Q: What does DFT (r2SCAN) give for AuPb3 in Pm-3m?
A: The magnetization M is 0.0 μB/atom.

Q: What does DFT (r2SCAN) give for Sc6NpO12 in R-3 (remark: the magnetic order is undecided)?
A: The magnetization M is 0.1 μB/atom.

Task: estimate the hybrid DFT (HSE06) result for Ca2TiGeO6 in R3.
Answer: calculated VBM–CBM gap 5.0 eV

Task: estimate the r²SCAN+U+rVV10 result for RbCoO2 in P21/c.
Answer: cell volume per atom 17 Å3/atom

Task: estimate the DFT (r2SCAN) result for Cu3ScS3 in R-3.
Answer: calculated density 4.85 g cm⁻³, signed distance to the hull of all other phases (positive above) 10 meV atom⁻¹ and cohesive energy of the solid 4.45 eV atom⁻¹

Task: estimate the r²SCAN+U result for Sr3LaCrTc3O12 in P1.
Answer: cell volume per atom 12 Å3/atom

Q: What does DD-r²SCANH with spin-orbit coupling give for LaTaON2 in I212121?
A: The calculated VBM–CBM gap is 1.8 eV.
Experiment gives LaTaON2 (perovskite) an optical gap of 2.0 eV (powder, from absorption onset wavelength, diffuse reflectance).

Task: estimate the DFT (r2SCAN) result for Be3B2N4 in P63/mmc.
Answer: calculated minimum vertical gap between the valence and conduction bands 6.78 eV

Task: estimate the DFT-PBE result for Tm3Ag7In2 in P-3m1 (remark: 4f levels left out).
Answer: calculated VBM–CBM gap 0.0 eV

Q: What does r²SCAN+U give for NaFeF6 in P42nm (remark: the magnetic order is undecided)?
A: The maximum on-site magnetic moment is 2.51 Bohr magnetons, the μ_0M_s is 0.30 T and the magnetic energy difference ΔE = E_other − E_FM (lowest-energy other order) is 0.0 meV per magnetic atom.

Q: What does hybrid DFT (HSE06) give for Pb2ZnF6 in Imm2?
A: The calculated VBM–CBM gap is 6.0 eV.

Q: What does DFT (r2SCAN) give for KCo2Ga4 in I4/mmm?
A: The cell volume per atom is 19 Å3/atom.